| formula | space group | case | functional | remark | result |
|---|---|---|---|---|---|
| HfZrInAl | #99 | keeping the HfTiInAl lattice | TM | - | computed Eg 0.0 eV |
| Zr2Ni4ZnAl | #164 | - | PBEsol | - | volume 14 A^3/atom |
| ZrFe4Co | #160 | - | r2SCAN | - | E_f -0.1 eV atom⁻¹ |
| ScAlN2 | Pmc21 | +0.75% uniaxial strain along [010] | PBEsol | without LO-TO splitting | highest Γ-point phonon frequency 744 cm^-1 |
| Sc2AsSe | #12 | - | r2SCAN | - | D(E) averaged from about 0.4 eV below to about 0.4 eV above EF 0.413 states/eV per atom |
| SrLiAs | #194 | - | PET-OMat-S (machine-learned potential) | - | min. optical phonon freq. at Γ (imag. as negative) 85.81 cm^-1 |
| Ir2SnPb3 | Pn-3m | +4.5% shear strain between [001] and [110] | PET-OMAD-S+D3(BJ) (machine-learned potential) | - | min. optical phonon freq. at Γ (imag. as negative) 43.54 cm^-1 |
| K2TeI4 | #139 | - | WC | - | computed Eg 1.4 eV |
| Mg3Ga2O6 | #160 | - | PBEsol | without LO-TO splitting | highest Γ-point phonon frequency 680 cm^-1 |
| Ti2TaNbCu8 | #12 | under biaxial strain of +2% in the (010) plane | r2SCAN | - | volume 14 A^3/atom |
| Ti2InC | #160 | - | vdW-DF2 | - | E_f -0.6 eV atom⁻¹ |
| ScRhIn5 | P4/mmm | - | r2SCAN | - | volume 22 A^3/atom |
| ZnInAlS4 | I-4 | -1.5% biaxial strain in the (100) plane | PET-OMat-S (machine-learned potential) | - | ΔE vs. the undeformed cell 2.072 meV/atom; mean in-plane stress σ∥ (positive = tensile) -0.957 GPa |
| Pb3Hg2Se3Te2 | Cm | on the lattice of Cd3Hg2Se3Te2 | r2SCAN | - | min. optical phonon freq. at Γ (imag. as negative) 12.95 cm^-1 |
| TaZn3 | #187 | - | PBEsol | - | electron-phonon resistivity at 300 K 29 micro-ohm cm |
| InBPAs | #25 | - | LDA | - | D(E) averaged from about 0.2 eV below to about 0.2 eV above EF 0.237 states/eV per atom |